DFT results

(100)-oriented NpAsTe surface (space group P4/nmm, #129), 6.1 Å thick by DFT-PBEsol → specific surface energy 1.12 J/m^2
(10-11)-oriented Ba2N surface (space group R-3m, #166), 16.8 Å thick by DFT-PBEsol → specific surface energy 0.30 J/m^2
(001)-oriented Nb2WMo8 surface (space group C2/m, #12), 6.8 Å thick by DFT-HSE06 (remark: doubtful: it includes the strain energy of another functional's geometry) → specific surface energy 3.48 J/m^2
(11-20)-oriented MgY2GeO6 surface (space group R-3, #148), 10.8 Å thick by DFT-PBEsol → specific surface energy 1.18 J/m^2
TiPtNiZn (space group I-4m2), (100) surface, 7.6 Å film by rMS-RPBEl (remark: doubtful: it includes the strain energy of another functional's geometry) → specific surface energy 2.09 J/m^2
(10-10)-oriented Hf3Ir2RhAl3 surface (space group P-62m, #189), 18.6 Å thick by HISS (remark: doubtful: it includes the strain energy of another functional's geometry) → specific surface energy 2.53 J/m^2
(010)-oriented Zr5C4N surface (space group Immm, #71), 7.0 Å thick by DFT-r2SCAN → specific surface energy 1.71 J/m^2
(110)-oriented B2CS surface (space group I-42d, #122), 7.3 Å thick by DFT-HSE06 → specific surface energy 1.84 J/m^2
(010)-oriented AgBi2S3F surface (space group P21/m, #11), 3.9 Å thick by DFT-PBEsol → specific surface energy 0.32 J/m^2
(110)-oriented V3W5 surface (space group P4/mmm, #123), 10.9 Å thick by GAM (remark: doubtful: it includes the strain energy of another functional's geometry) → specific surface energy 3.77 J/m^2
(010)-oriented TaRh6Pt5 surface (space group Cmmm, #65), 11.6 Å thick by MACE-MPA-0 (machine-learned potential) → specific surface energy 1.97 J/m^2
(11-20)-oriented BaVRuO6 surface (space group P312, #149), 5.1 Å thick by DFT-PBEsol (remark: not the ground state) → specific surface energy 0.25 J/m^2
(110)-oriented TiNb2Mo surface (space group F-43m, #216), 9.1 Å thick by PET-OMat-S (machine-learned potential) → specific surface energy 1.92 J/m^2
BeHg5Te6 (space group Cm), (010) surface, 6.7 Å film by DFT-r2SCAN → specific surface energy 0.16 J/m^2
(110)-oriented LaZnSi surface (space group I41md, #109), 4.5 Å thick by HISS (remark: doubtful: it includes the strain energy of another functional's geometry) → specific surface energy 1.20 J/m^2
InAlSe2 (space group P-1), (100) surface, 4.9 Å film by DFT-r2SCAN (remark: doubtful: it includes the strain energy of another functional's geometry) → specific surface energy 0.14 J/m^2